* Rh(CH$_2$CHCH$_2$)(CO)$_2$* + O* -> Rh(CH$_2$CHCH$_2$)(CO)* + CO$_2$* on Rh (211): harmonic transition-state theory on r2SCAN+rVV10//rev-vdW-DF2 (remark: the same calculation in rev-vdW-DF2 missed its lab check on barriers; the saddle is only one stage's, and another may be higher; DFT didn't follow the whole path; the slab's lower magnetic state isn't used) log10 of the forward rate constant in site⁻¹ s⁻¹ at 200 °C and unit coverages -3.7, log10 of the forward rate constant in site⁻¹ s⁻¹ at 300 °C and unit coverages -0.8, log10 of the forward rate constant in site⁻¹ s⁻¹ at 400 °C and unit coverages 1.2, common logarithm of the rate constant of the back reaction in s⁻¹ per site, at 300 °C and unit coverages 0.5
* gas-phase reaction SeCl(NEtMe) → SeCl + NEtMe: a collision-limit estimate on ωB97M-V//PBE0-D3(BJ) (remark: not checked against measurements) log10 of an upper bound on the high-pressure rate constant in s⁻¹ at 200 °C -6.0, log10 of an upper bound on the high-pressure rate constant in s⁻¹ at 300 °C -1.7, log10 of an upper bound on the high-pressure rate constant in s⁻¹ at 400 °C 1.3
* atomic N adsorbed on Si-terminated NbSi2(10-12): RPBE//rev-vdW-DF2 (remark: the same calculation in rev-vdW-DF2 missed its lab check; the surface itself rearranges) formation energy relative to NH$_3$(g) and H$_2$(g) 0.06 eV
* amorphous In-Zn mixed oxide with a molar In-to-Zn ratio of 1:3, O atom (neighbours Zn at 1.98 Å (which has 4 O), Zn at 2.04 Å (4 O), Zn at 2.15 Å (5 O), In at 2.29 Å (5 O), Zn at 2.29 Å (5 O)), pristine structure from quench run 2: HSE06 ΔSCF on r2SCAN geometries (remark: not checked against measurements; a learned potential made the glass) O 1s core-level shift (CLS) from the mean O binding energy in the pristine film -0.23 eV
* gas-phase reaction SnH3(OEt) → SnH3(OH) + C2H4: r2SCAN-D4//PBE0-D3(BJ) (remark: not checked against measurements) ΔH$_{rxn}$ at 298 K 61.4 kJ mol⁻¹
* acetylacetone (enol) adsorbed on Si0.5Ge0.5(100)-(2×1), with one H on each dimer atom, molecular adsorption, coverage 0.82 nm⁻²: r2SCAN+rVV10 (remark: one random arrangement of the alloy; at best metastable, as a reacted form is lower in r2SCAN+rVV10) surface deformation energy 0.05 eV, distortion energy of the adsorbate, E$_{dist}$,ads 0.01 eV, ΔE$_{int}$ of the deformed adsorbate and slab -0.50 eV, change in nonlocal dispersion energy on adsorption -0.38 eV
* product complex that precedes separation into WF$_5$ and SiF(NH$_2$)$_3$ in the vapor-phase WF$_6$ + Si(NH$_2$)$_3$ reaction, doublet; second reactant: a molecular model of a K centre, which is a threefold Si with an unpaired electron; surface modeled: silicon nitride: PW6B95-D3(BJ)//ωB97X-D3(BJ) (remark: not checked against measurements; strong spin-orbit coupling is left out) ΔH(298 K) relative to separated reactants -329.5 kJ mol⁻¹
* O-deficient t-Hf$_{0.25}$Zr$_{0.75}$O$_2$ (P42/nmc) with 6.25% of O sites vacant and uncompensated, stress-free, Zr$_{24}$Hf$_8$O$_{60}$ SQS supercell, one configuration: r2SCAN+rVV10 (remark: this method missed its lab check) energy relative to the polar o-phase (Pca2_1) 24.3 meV per formula unit
* thermal ALD of NiSi2 on Si-terminated NiSi2(111) from NiCp(NO), then SiHCl3, then H2, doses: 10 Pa for 2 s then 100 Pa for 10 s then 100 Pa for 10 s, with 5 s purges: a mean-field microkinetic model on r2SCAN+rVV10//rev-vdW-DF2 (worse than guessing on published processes) (remark: this model missed its lab check; growth from the precursor alone may be false; the model has no sink for the precursor's carbon, so any that stays limits growth; some by-products' volatility is assumed; saturation is unsure, as dense layers rebuild the surface; self-limited growth, with solid SiO2 favoured) net number of Ni atoms deposited per unit area per cycle at 400 °C 0.17 atoms/nm², net number of Si atoms deposited per unit area per cycle at 400 °C 0.34 atoms/nm²
* TiN in Fm$\bar{3}$m, #225, freestanding [111]-oriented nanowire, 0.48 nm in diameter,, 14-atom Ti$_7$N$_7$ repeat unit, axial transport at 300 K: RPBE on rescaled r2SCAN geometries (remark: not checked against measurements) ballistic conductance G$_b$ 0.923 G₀, ballistic conductance per unit cross-sectional area 0.387 ×10¹⁵ S/m², bulk-normalized ballistic conductance per area 0.300, relative conductivity σ/σ$_{bulk}$ (constant-τ approximation, same τ for both) 0.0786, G↑/(G↑ + G↓) in the ballistic limit (↑ = majority spin) 53 %
* sublimation reaction 1/2 Mo$_2$Cl$_{10}$(s) = MoCl$_5$(g), molecular crystal, SG C2/m, 3 f.u./primitive cell: rev-vdW-DF2 (remark: this method missed its lab check on differences between like compounds; the crystal's electronic state is unsure; this functional's sublimation energies depend on the pseudopotentials) magnitude of the static lattice energy (vibrations neglected) 100.3 kJ mol⁻¹, sublimation enthalpy ΔH$_{sub}$ at 298 K 95.6 kJ mol⁻¹
* amorphous Si3N4 with 4.3 NH2 and 4.3 NH per nm², reaction toluidine → C7H8N* + H* (by N-H scission, opening one of the surface's Si-N bonds; toluidine = p-toluidine), 1.16 nm² cell: r2SCAN+rVV10 (remark: not checked against measurements; its edge-sharing tetrahedra may be unusually reactive; one patch of a glass that a learned potential made; the slab has a lower form) final-state energy with products adsorbed, relative to reactants at infinite separation -1.27 eV
* B-Ta$_2$O$_5$ in C2/c, #15, Zr$_\text{Ta}$: r2SCAN closest zirconium–oxygen distance, charge state +1 1.95 angstrom, Zr dopant offset from the lattice site at q = +1 0.27 angstrom, closest zirconium–oxygen distance, charge state 0 1.98 angstrom, Zr dopant offset from the lattice site at q = 0 0.14 angstrom
* gaseous SbH2(NCO), name: dihydrido(isocyanato)antimony: ωB97X-D3(BJ) distance from central Sb to ligand H 1.701 angstrom, r(Sb-N) 2.029 angstrom, angle between two Sb–H bonds 91 °, narrowest H–Sb–N angle 93 °, maximum H–Sb–N valence angle 94 °
* aqueous cleavage of the Si-N bond of Si(NH2)2(OH)-NHSiH3 (a cluster model of silicon nitride) by HO2⁻ (keeping its O-O bond), microsolvated by 3 extra waters, 1 mol/L etchant, associative route: r2SCAN-D4/SMD//B3LYP-D4 (remark: this method missed its lab check; ωB97M-V's Si-N barriers are far below those from measured etch rates) effective activation Gibbs energy at 25 °C (maximum rise above the lowest preceding minimum, reactants included) 42.8 kJ mol⁻¹, log10 of the Eyring rate constant per bond (s⁻¹) at 25 °C and 1 M etchant 5.3
* gaseous YCl2(SMe), name: dichloro(methanethiolato)yttrium: ωB97X-D3(BJ) E$_{ZPE}$ 1.117 eV, lowest vibrational frequency in the harmonic approximation 30 cm⁻¹, maximum harmonic vibrational wavenumber 3175 cm⁻¹